| Crystal | Space group | Functional | Depth of the hole polaron level [eV] | Hole self-trapping energy [eV] |
|---|---|---|---|---|
| BaZn3(NH2)3ClF4 | P1, no. 1 | r2SCAN | 1.92 | 0.85 |
| Na3Bi(BO3)2 | P2_1/c, no. 14 | r2SCAN | 2.62 | 0.96 |
| Rb4NaVWO4F8 | P21/m | r²SCAN+rVV10 | 2.56 | 1.09 |
| Na4CuCl5 | C2/m, no. 12 | r2SCAN | 1.78 | 0.97 |